Calculated properties

[BLYP] zinc blende AlAs (space group F-43m, no. 216): ΔH_f = -0.7 eV/atom [lab value: formation enthalpy = -116.3 kJ/mol (zincblende, 300 K)]
[rev-vdW-DF2] La2ZrS5 (space group Pnma, no. 62): calculated band gap = 1.1 eV
[B3LYP] KYbSiS4 (space group P2_1, no. 4) (remark: in its own antiferromagnetic order): total magnetic moment per atom = 0.0 μ_B/atom
[MS2] Nb2CAs MAX phase (space group P63/mmc) (remark: without LO-TO splitting): maximum zone-center phonon frequency (no LO-TO splitting) = 625 cm⁻¹